DFT results

TM gives ScAu3 (Pmmn) a density of states within about 0.2 eV of the Fermi energy of 0.407 states/eV per atom.
DFT-PBEsol predicts that the (110) surface of Mn2GaGe (I4mm) (5.7 Å film) (remark: doubtful) has a density of states within about 0.2 eV of the Fermi energy of 0.723 states/eV per atom, a spin polarization near E_F of 8.94 % and a largest atomic spin magnetic moment of 1.712 μ_B.
DFT-PBEsol predicts that the (110) surface of MnFeAs (F-43m) (7.7 Å film) (remark: doubtful) has a density of states within about 0.2 eV of the Fermi energy of 0.803 states/eV per atom, a spin polarization near E_F of 54.55 % and a largest atomic spin magnetic moment of 2.900 μ_B.
DFT-PBEsol gives Nb8Pd (Fmmm) a density of states within about 0.2 eV of the Fermi energy of 0.925 states/eV per atom, a modulus of rigidity (Hill average) of 60.17 GPa, a Young's modulus E in the Hill approximation of 163.3 GPa, a ν_VRH of 0.357, a longitudinal wave speed c_L in a polycrystal of 5.449 km/s and a transverse acoustic velocity v_T in polycrystalline form of 2.567 km/s.
DFT-r2SCAN predicts that the (100) surface of Zr2AuGe2 (P4/mbm) (6.8 Å film) has a density of states within about 0.2 eV of the Fermi energy of 0.738 states/eV per atom.
DFT-PBEsol gives Sc4AsSe3 (I4/mmm) a density of states within about 0.2 eV of the Fermi energy of 0.483 states/eV per atom.
DFT-PBEsol gives LaCuGa3 (I4mm) a density of states within about 0.2 eV of the Fermi energy of 0.302 states/eV per atom.
DFT-HSE06 predicts that Y3Ru2Ge4 (C2/m) has a density of states within about 0.2 eV of the Fermi energy of 0.382 states/eV per atom.
r2SCAN+SOC predicts that the (110) surface of CaLaCuGa (F-43m) (10.2 Å film) has a density of states within about 0.2 eV of the Fermi energy of 0.520 states/eV per atom.
r2SCAN+SOC predicts that the (10-10) surface of AgCuAl3 (P-3m1) (11.0 Å film) (remark: doubtful) has a density of states within about 0.2 eV of the Fermi energy of 0.359 states/eV per atom.
DFT (LDA) predicts that MgRuGa (I4mm) has a density of states within about 0.2 eV of the Fermi energy of 0.517 states/eV per atom and an average band velocity magnitude at E_F of 3.874 10⁵ m/s.
DFT (LDA) gives the (10-10) surface of ScPt3Al2 (P6_3/mmc) (7.4 Å film) a density of states within about 0.2 eV of the Fermi energy of 0.689 states/eV per atom.
SG4 gives the (110) surface of Ta5W4Pt (P4/mmm) (9.1 Å film) a density of states within about 0.2 eV of the Fermi energy of 0.735 states/eV per atom.
DFT-PBEsol gives Ti4SnBiN2 (P-6m2) a density of states within about 0.2 eV of the Fermi energy of 0.608 states/eV per atom, a modulus of rigidity (Hill average) of 72.13 GPa, a Young's modulus E in the Hill approximation of 185.6 GPa, a single-crystal elastic constant C11 of 251.2 GPa, a single-crystal elastic constant C12 of 124.7 GPa and a single-crystal elastic constant C13 of 81.39 GPa.
WC gives the (010) surface of ordered Hf0.5Ti0.5N (Pmmn) (6.6 Å film) a density of states within about 0.2 eV of the Fermi energy of 0.365 states/eV per atom.
optB88-vdW gives the (100) surface of WSi2C3 (Imm2) (7.6 Å film) a density of states within about 0.2 eV of the Fermi energy of 0.283 states/eV per atom.
r2SCAN+SOC predicts that CaMgYZn (P4mm) has a density of states within about 0.2 eV of the Fermi energy of 0.755 states/eV per atom and an average band velocity magnitude at E_F of 3.283 10⁵ m/s.
DFT-HSE06 predicts that PtNi3 (R-3m) has a density of states within about 0.2 eV of the Fermi energy of 0.294 states/eV per atom, a spin polarization near E_F of -18.33 % and a largest atomic spin magnetic moment of 1.092 μ_B.
HSE06+D3(BJ) predicts that a sheet of TaMoS3Se (Cm) (2 layers) has a density of states within about 0.2 eV of the Fermi energy of 0.326 states/eV per atom.
DFT-HSE06 predicts that CaSn2 (R-3m) has a density of states within about 0.2 eV of the Fermi energy of 0.151 states/eV per atom and an average band velocity magnitude at E_F of 5.105 10⁵ m/s.
r2SCAN+rVV10 gives LaNiSiN (P4/nmm) a density of states within about 0.2 eV of the Fermi energy of 0.464 states/eV per atom.
r2SCAN+rVV10 gives the (100) surface of Nb8Ni (I4/mmm) (19.1 Å film) a density of states within about 0.2 eV of the Fermi energy of 1.015 states/eV per atom.
mBEEF predicts that the (101) surface of Ca4PtAu (P4/mmm) (8.1 Å film) has a density of states within about 0.2 eV of the Fermi energy of 0.451 states/eV per atom.
HISS predicts that the (111) surface of NbW (Fd-3m) (18.5 Å film) has a density of states within about 0.2 eV of the Fermi energy of 0.673 states/eV per atom.
DFT-PBEsol predicts that the (001) surface of NbRh (P2/m) (11.3 Å film) has a density of states within about 0.2 eV of the Fermi energy of 0.816 states/eV per atom.
SOGGA predicts that Hf4MoPd3 (P4/mmm) has a density of states within about 0.2 eV of the Fermi energy of 0.872 states/eV per atom.
MS0 gives the (11-20) surface of Y2N (R-3m) (8.7 Å film) a density of states within about 0.2 eV of the Fermi energy of 0.897 states/eV per atom.
DFT-PBEsol predicts that the (11-20) surface of Ti4CP2N (P-3m1) (7.8 Å film) has a density of states within about 0.2 eV of the Fermi energy of 0.456 states/eV per atom.
DFT-r2SCAN gives GdSn2 (Cmcm) a density of states within about 0.2 eV of the Fermi energy of 0.448 states/eV per atom, a spin polarization near E_F of -9.44 % and a largest atomic spin magnetic moment of 6.847 μ_B.
HISS gives VCr2 (I4/mmm) a density of states within about 0.2 eV of the Fermi energy of 0.387 states/eV per atom and an average band velocity magnitude at E_F of 6.666 10⁵ m/s.
DFT-PBEsol predicts that a (010) film of LaRu2B2 (about 9 Å thick, with Y for the outermost La) has a density of states within about 0.2 eV of the Fermi energy of 0.597 states/eV per atom.
DFT-r2SCAN predicts that the (001) surface of Y3Te2S2 (C2/m) (7.2 Å film) has a density of states within about 0.2 eV of the Fermi energy of 0.353 states/eV per atom.